Simulation summary

1. CoNi3Ge2Si2 [P4mm], -0.8% axial strain in the [001] direction: PBE+rVV10L density of electronic states g(E) within roughly 0.2 eV on either side of the Fermi level 0.224 states/eV per atom
2. KBr [Pm-3m]: PBE+D3(BJ) static dielectric constant 7.8; vs experimental value: KBr (B1, Fm-3m): static permittivity = 4.9 (100 Hz to 10 GHz)
3. Ac2ZnSn [Fm-3m]: LAK (remark: doubtful: it includes the strain energy of another functional's geometry) enthalpy of formation -0.44 eV/atom
4. LiHF2 [P4/mmm]: PBEsol density of electronic states g(E) within roughly 0.2 eV on either side of the Fermi level 0.633 states/eV per atom, avg. Fermi velocity v_F 1.782 10⁵ m/s
5. Ta4RuAl11 [C222]: MACE-MPA-0 (machine-learned potential) enthalpy of formation -0.34 eV/atom
6. NaZnHBr2 [Pmmm]: MACE-MPA-0 (machine-learned potential) mean atomic volume 20.3 Å³/atom
7. SbBN2 [P-3m1]: LDA hole effective mass m_h* harmonically averaged over directions 0.580 m_e
8. Pb3Si3N8 [P-6]: PET-OMAD-S (machine-learned potential) mean atomic volume 13.6 Å³/atom
9. LaMn2Ge2 [I4/mmm], under +1.12% shear between [001] and [100]: PBE mean nearest-neighbor separation 2.590 Å, min. La–1NN distance 3.187 Å, longest La–X distance (X = first-shell neighbor) 3.466 Å
10. ordered Cd0.5Zn0.5O [P3m1]: rVV10 (remark: doubtful: it includes the strain energy of another functional's geometry) enthalpy of formation -1.33 eV/atom
11. MnFeAl2 [P4/mmm], -1% axial strain in the [100] direction: PET-OMat-S (machine-learned potential) mean atomic volume 12.3 Å³/atom
12. Ta3Mn3Al2 [R3m], on the lattice of V3Mn3Al2: PBEsol density of electronic states g(E) within roughly 0.2 eV on either side of the Fermi level 0.823 states/eV per atom, maximum local spin moment 0.000 Bohr magnetons